Calculated properties

With rev-vdW-DF2, we obtain for cyclo[CH(O)CHCHCHCH]_ad + O_ad → cyclo[CCHCH(O)CHCH]_ad + OH_ad on the (321) surface of Mo (remark: not checked against measurements) an energy of reaction with all species adsorbed separately of 0.63 eV.
With r²SCAN+rVV10//rev-vdW-DF2, we obtain for the reaction Ru(Me-amd)* → Ru* + Me-amd* on Ru(10-15) (Me-amd: N,N'-dimethylacetamidinate) (remark: this method puts whole depositions too far uphill) an energy of reaction with all species adsorbed separately of -0.18 eV.